r²SCAN on HSE06 geometries run on monoclinic ZrO2 [P21/c], La on Zr's site next to Si on Zr's site, charge 0, spin 1/2, about C1 symmetry, nucleus: La with 8 O at 2.22 to 2.94 Å, part of the defect, 4.59 Å from the atom with the most spin (remark: a lower, rearranged state exists) finished: net spin on the atom (in its Voronoi cell) = 0.009 electrons